{"formula": "diffusion of the interstitial O along the coincidence interface of Al3Sc(111) with N-terminated TiN(111)", "case": "domain-matched at 1:4 surface unit cells, 0° twist, TiN carrying strains of -3.4% and -3.4%", "xc": "PBEsol", "remark": "the same calculation in r2SCAN missed its lab check; an idealized interface", "defect segregation energy, E_seg, from the Al3Sc bulk to the boundary (negative for attraction) [eV]": -0.93}
{"formula": "diffusion of the pair of substitutional Zr and a vacancy on Al sites along the Σ3 (112)[1-10] symmetric tilt grain boundary in L12 Al3Sc", "xc": "r²SCAN", "remark": "not checked against measurements", "defect segregation energy, E_seg, from the Al3Sc bulk to the boundary (negative for attraction) [eV]": -2.51}